{"formula": "an interstitial O2 molecule in amorphous Ga-Zn oxide (Ga:Zn = 1:1)", "case": "at a site beside a void where it rests at charge 0 as a triplet O2 molecule, with O bonded to no metal, and O bonded to Zn at 2.39 Å, Fermi level at the conduction band minimum, against O2 gas", "xc": "DFT-HSE06", "remark": "a learned potential made the glass; not checked against measurements, and a related check on crystals missed; without dispersion; one site in one model", "formation energy at charge 0 [eV]": 1.52, "formation energy at charge -1 [eV]": 0.55, "formation energy at charge -2 [eV]": -0.67}
{"formula": "substitutional F on the O site in amorphous In-Ga-O (In:Ga = 1:5)", "case": "on a threefold O site with Ga neighbors at 1.85, 1.85 and 1.89 Å in the pristine host, Fermi energy at the conduction band edge, with respect to ½F2 and ½O2", "xc": "HISS", "remark": "a learned potential made the glass; not checked against measurements; one site in one model; the ion has left its site, so it's more like an interstitial near a neutral vacancy", "formation energy at charge -1 [eV]": 0.74}
{"formula": "Al(CH3)2/Cu(111)", "xc": "optB88-vdW//rev-vdW-DF2", "remark": "the same calculation in rev-vdW-DF2 missed its lab check", "formation energy relative to Al(s), CH4(g) and H2(g) [eV]": 0.27}
{"formula": "an interstitial O2 molecule in amorphous In-Ga oxide (In:Ga = 1:1)", "case": "at a site beside a void where it rests at charge 0 as a triplet O2 molecule, with O bonded to no metal, and O bonded to no metal, Fermi level at the conduction band minimum, against O2 gas", "xc": "HISS", "remark": "a learned potential made the glass; not checked against measurements, and a related check on crystals missed; without dispersion; one site in one model", "formation energy at charge 0 [eV]": 0.70, "formation energy at charge -1 [eV]": -0.20, "formation energy at charge -2 [eV]": -0.87}
{"formula": "F on O's site in amorphous Ga-Zn oxide (Ga:Zn = 1:5)", "case": "at an O site originally bonded to Zn at 1.89 Å, Zn at 1.94 Å, Zn at 1.96 Å, Zn at 2.19 Å, Fermi level at the conduction band minimum, against ½F2 and ½O2", "xc": "DFT-HSE06", "remark": "a learned potential made the glass; not checked against measurements; one site in one model", "formation energy at charge +1 [eV]": -0.77}
{"formula": "SiH3SiH2* on N(CH3)2-precovered Mo(110), 2.7 N(CH3)2 nm⁻²", "case": "cell cross-section 1.12 nm^2", "xc": "RPBE//rev-vdW-DF2", "remark": "the same calculation in rev-vdW-DF2 missed its lab check on clean surfaces; the layer rearranges into a higher form than its reference, and a lower one may exist; an adsorbate has partly split; an adsorbed state may be short-lived", "reaction energy of formation from gaseous SiH4 and gaseous H2 [eV]": -1.63, "change in adsorbate binding energy from the clean surface (positive = weakened, negative = strengthened) [eV]": -0.03}
{"formula": "SiOC(CH3)(CHC(CH3)(O))/NiSi(111) (Ni/Si termination)", "xc": "optB88-vdW//rev-vdW-DF2", "remark": "the same calculation in rev-vdW-DF2 missed its lab check; the surface itself rearranges", "formation energy referenced to gas-phase CH4, H2O, SiH4 and H2 [eV]": 2.86}
{"formula": "cyclo[CCCHCHCHCH] adsorbate on the Al-terminated (110) surface of Al3Ti", "xc": "rev-vdW-DF2", "remark": "this method missed its lab check", "reaction energy of formation from gaseous CH4 and gaseous H2 [eV]": 6.84}
{"formula": "single N-for-O substitution in amorphous-phase InGaZnO4", "case": "on O site, pre-defect bond distances to Zn/In/In = 1.96/2.03/2.08 Å, EC − EF = 0, w.r.t. ½N2 and ½O2", "xc": "DFT-r2SCAN", "remark": "a learned potential made the glass; not checked against measurements, and a related check on crystals missed; a single hole may be bound too weakly; one site in one model", "formation energy at charge 0 [eV]": 4.32}
{"formula": "F on O's site in amorphous In-Zn oxide (In:Zn = 5:1)", "case": "mean over sites, Fermi level at the conduction band minimum, against ½F2 and ½O2", "xc": "HISS", "remark": "a learned potential made the glass; not checked against measurements; some sites trap no further electrons", "formation energy at charge +1 [eV]": -1.35}
{"formula": "atomic H adsorbed on Ru(0001) precovered with 1.3 chd per nm²", "case": "1.59 nm² cell, chd: 1,3-cyclohexadiene", "xc": "r²SCAN+rVV10//rev-vdW-DF2", "remark": "the same calculation in rev-vdW-DF2 missed its lab check on clean surfaces; the search may have missed a lower arrangement of the layer", "formation energy w.r.t. H2 gas [eV]": -0.70}
{"formula": "N on O's site in amorphous In-Ga-Zn oxide (In:Ga:Zn = 1:4:1)", "case": "at an O site originally bonded to Zn at 1.96 Å, Zn at 1.98 Å, Ga at 2.02 Å, In at 2.17 Å, Fermi level at the conduction band minimum, against ½N2 and ½O2", "xc": "DFT-HSE06", "remark": "a learned potential made the glass; not checked against measurements, and a related check on crystals missed; one site in one model; includes a lasting rearrangement of the glass", "formation energy at charge +1 [eV]": 5.51}